DFT results

| Formula | Space group | Method | Result |
|---|---|---|---|
| Ga2CoMn | P4/mmm, no. 123 | r²SCAN+SOC | orbital moments (spins along c, Mn) 0.019 μB; orbital moments (spins along c, Co) 0.025 μB; orbital moments (spins along a, Mn) 0.010 μB |
| AlCoMnB2 | Amm2, no. 38 | r²SCAN+SOC | orbital moments (spins along b, Mn) 0.001 μB; orbital moments (spins along b, Co) 0.024 μB; orbital moments (spins along c, Mn) 0.004 μB; orbital moments (spins along c, Co) 0.016 μB |
| VCrMn3 | Cmcm | r²SCAN+SOC | orbital moments (spins along b, Cr) -0.017 μB; orbital moments (spins along a, Cr) -0.016 μB |
| MnBiLiBr6 | P-31c, no. 163 | r²SCAN+SOC | orbital moments (spins along c, Mn) 0.013 μB; orbital moments (spins along [1 −1 0], Mn) 0.013 μB |
| Fe3Cr3GeAs2 | P-62m, no. 189 | r²SCAN+SOC | orbital moments (spins along c, Cr) -0.005 μB; orbital moments (spins along c, Fe) 0.046 μB; orbital moments (spins along c, As) 0.003 μB; orbital moments (spins along a, Cr) -0.005 μB; orbital moments (spins along a, As) 0.002 μB |
| FeMnOTe | P21/m, no. 11 | r²SCAN+SOC | orbital moments (spins along [1 0 0.13], Mn) -0.003 μB; orbital moments (spins along [1 0 0.13], Fe) 0.072 μB; orbital moments (spins along [1 0 0.13], Te) -0.004 μB; orbital moments (spins along b, Mn) 0.013 μB; orbital moments (spins along b, Fe) 0.065 μB; orbital moments (spins along b, Te) 0.009 μB |
| MnKP | P4/nmm, no. 129 | r²SCAN+SOC | orbital moments (spins along c, Mn) 0.007 μB; orbital moments (spins along a, Mn) 0.007 μB |
| Ni6CoMo2 | C2/m, no. 12 | r²SCAN+SOC | orbital moments (spins along [0.07 0 1], Co) 0.048 μB; orbital moments (spins along [1 0 0.36], Co) 0.053 μB |
| NiMn2Sb6 | P-31m, no. 162 | r²SCAN+SOC | orbital moments (spins along c, Mn) 0.021 μB; orbital moments (spins along [1 −1 0], Mn) 0.025 μB |
| CuCo2Hf | P4/mmm, no. 123 | r²SCAN+SOC | orbital moments (spins along c, Hf) -0.014 μB; orbital moments (spins along a, Hf) -0.016 μB |
| Mn7Cr2Zr3 | R-3m, no. 166 | r²SCAN+SOC | orbital moments (spins along c, Cr) -0.018 μB; orbital moments (spins along a, Cr) -0.017 μB |
| Au5Pd6Fe | Cmmm, no. 65 | r²SCAN+SOC | orbital moments (spins along a, Fe) 0.067 μB; orbital moments (spins along b, Fe) 0.059 μB |
| NiMnSnTe3 | Cmcm | r²SCAN+SOC | orbital moments (spins along c, Mn) 0.057 μB; orbital moments (spins along a, Mn) 0.035 μB |
| Zn3Co2Y4 | P2/m, no. 10 | r²SCAN+SOC | orbital moments (spins along [−0.43 0 1], Co) 0.061 μB; orbital moments (spins along [1 0 0.56], Co) 0.062 μB |
| Ni14FeW | P4/mmm, no. 123 | r²SCAN+SOC | orbital moments (spins along c, W) 0.033 μB; orbital moments (spins along c, Fe) 0.054 μB; orbital moments (spins along a, W) 0.019 μB; orbital moments (spins along a, Fe) 0.054 μB |
| Cu2Pd9Cr | P4/mmm, no. 123 | r²SCAN+SOC | orbital moments (spins along c, Cr) 0.011 μB; orbital moments (spins along a, Cr) 0.024 μB |
| Al3Mn2V3 | Immm, no. 71 | r²SCAN+SOC | orbital moments (spins along b, Mn) 0.010 μB; orbital moments (spins along a, Mn) 0.012 μB |
| InCrTi2 | P4/mmm, no. 123 | r²SCAN+SOC | orbital moments (spins along c, Ti) -0.010 μB; orbital moments (spins along c, Cr) -0.004 μB; orbital moments (spins along a, Cr) -0.005 μB |
| Ni4Mn | I4/m, no. 87 | r²SCAN+SOC | orbital moments (spins along c, Mn) 0.017 μB; orbital moments (spins along a, Mn) 0.016 μB |
| Pd2Fe | I4/mmm, no. 139 | r²SCAN+SOC | orbital moments (spins along c, Fe) 0.057 μB; orbital moments (spins along c, Pd) 0.029 μB; orbital moments (spins along a, Fe) 0.052 μB; orbital moments (spins along a, Pd) 0.033 μB |
| CoFe3 | P21/m, no. 11 | r²SCAN+SOC | orbital moments (spins along [3 0 −4], Co) 0.077 μB; orbital moments (spins along [1 0 0.07], Co) 0.073 μB |
| Rb2GaWF6 | Fm-3m | r²SCAN+SOC | orbital moments (spins along [1 1 −1], W) -0.228 μB; orbital moments (spins along [1 1 −1], F) 0.004 μB; orbital moments (spins along [1 −1 0], W) -0.227 μB; orbital moments (spins along [1 −1 0], F) 0.004 μB |
| Au9PdMn2 | P4/mmm, no. 123 | r²SCAN+SOC | orbital moments (spins along c, Mn) -0.003 μB; orbital moments (spins along a, Mn) 0.003 μB |
| Rh2Ni5Cr | I4/mmm, no. 139 | r²SCAN+SOC | orbital moments (spins along c, Cr) 0.004 μB; orbital moments (spins along c, Rh) 0.059 μB; orbital moments (spins along a, Cr) 0.010 μB |